Computed values

With r2SCAN, we obtain for a Zn atom (bonded to 5 O at 1.96 to 2.21 Å) in a-InGaZnO4 (cooling rate 3 K/ps) (quenched structure 7, no defects) (remark: such values missed their lab check; a learned potential made the glass) a nuclear quadrupole coupling constant C_Q of ⁶⁷Zn of -23.9 MHz and a quadrupole asymmetry parameter η of 0.51.